DFT results

## NiAl (Pm-3m), in compression along [110], other stresses relaxed
DFT (r2SCAN) results
Ni–Ni distance for the most elongated neighbor pair under 10% compressive strain: 3.196 Å
Ni–Ni distance for the most elongated neighbor pair under 12% compressive strain: 3.283 Å
Ni–Ni distance for the most elongated neighbor pair under 14% compressive strain: 3.372 Å